Computed values

optPBE-vdW predicts that In5P3Sb2 (space group C2) (remark: doubtful: it includes the strain energy of another functional's geometry) has an energy of formation of -0.1 eV/atom.
SOGGA predicts that a (100)-oriented surface of EuSnF₇ (space group P2₁) (11.8 Å slab) (remark: doubtful: it includes the strain energy of another functional's geometry) has a surface energy of 0.7 J/m2.
GGA-PBEsol gives a (010)-oriented surface of NiAuZn₃ (space group P2₁/m) (5.5 Å slab) (remark: doubtful) a density of states within about 0.2 eV of the Fermi level of 0.370 states/eV per atom.
TASK gives Ir replacing Co in RuCo₂CuAl₄ (space group C2/m) (1 in every 8 substituted) a density of states within about 0.4 eV of the Fermi level of 0.320 states/eV per atom.